* Cd3LiPd4 in P4/mmm, no spin: r2SCAN formation energy -0.45 eV/atom
* paolovite (Pd2Sn), no spin: r2SCAN formation energy -0.53 eV/atom
* B2Co3Mn3 in Amm2: r2SCAN formation energy -0.28 eV/atom
* F3PdTl in Pm-3m: HSE06 formation energy -1.59 eV/atom
* CsPb2O4 in P2/m, no spin: r2SCAN formation energy -1.11 eV/atom
* Br5Ir3Se2 in P-1: r2SCAN+D4 formation energy -0.35 eV/atom
* Br2I2Nb in C2/m: r2SCAN formation energy -0.79 eV/atom
* Cs2YIO6 in Fm-3m: r2SCAN+rVV10 formation energy -1.81 eV/atom
* Fe2Se3 in C2/m: r2SCAN formation energy -0.32 eV/atom
* As6Ca5La3 in R3: r2SCAN formation energy -1.49 eV/atom
* Mo2N3Tc3 in P-6m2: r2SCAN formation energy -0.32 eV/atom
* Cl6Cs2KLu in Fm-3m: PBE formation energy -2.19 eV/atom
* FFeO2Sr in Imma: r2SCAN formation energy -2.65 eV/atom
* LiO4Ti2 in Imm2: r2SCAN formation energy -3.06 eV/atom
* Heusler Co2NbAl in Fm-3m: PBE formation energy -0.43 eV/atom
* Al8Cu3Re8 in I4/mmm, no spin: r2SCAN formation energy -0.27 eV/atom